compound, case, functional, smallest bond length between N of the adsorbate and Ir of the surface [Å], intramolecular N–H bond length of the adsorbed species [Å]
NH3 on O-precovered Ir(111) (7.8 O/nm²), 1.03 nm² surface supercell, rev-vdW-DF2, 2.15, 1.03